First-principles data

amorphous SiO<sub>2</sub> with 4.1 OH/nm², band of the antisymmetric Si-O stretch of O bonded to two Si (one mode per cell) at the reacting site before the step O-H* + O-SiCl3* → (O)2SiCl2* + HCl (earlier: SiCl4 binds at O-H and loses Cl as HCl), 1.5 nm² cell by GGA-PBEsol (remark: such values missed their lab check in r2SCAN+rVV10; one small patch, and a learned potential made the glass) => harm. freq. 1090 cm-1
hydrogen-terminated Si(001) 2×1 surface, band of the Ge-B stretch of BH2 bonded to two Ge (mixed with the skeletal bend at GeH bonded to B, Ge and two Si; the higher in wavenumber of 2 such; one mode per cell) at the reacting site after the step BH3(g) + H* → BH2* + H2(g) (at a surface Ge atom next to Ge), 2.4 nm² cell by GGA-PBEsol (remark: the product may have lower forms) => harm. freq. 586 cm-1